We ran r2SCANh on rhombohedral Li$_2$HfTeO$_6$ [R3, rhombohedral] and found that its net spin moment is 0.00 Bohr magnetons per atom.
When tetragonal RbBrCl$_3$ [I4/mmm, tetragonal] is calculated with r2SCAN meta-GGA, the ΔH$_f$ is -0.93 eV/atom.
We ran r2SCAN+U on triclinic Cs$_3$NiO$_2$(O$_2$)$_2$ [P1, triclinic] (remark: the magnetic order is undecided) and found that its maximum local magnetic moment is 0.79 Bohr magnetons, its net magnetization is 0.00 T and its lowest energy among non-FM spin configurations, referenced to FM is 0.0 meV per magnetic atom.
We ran r2SCAN fit to orders, Monte Carlo on Ag2Fe2SeS3 [P21] (transition: Néel) and found that its Néel point from a spin-model fit to magnetic orders is 937 K.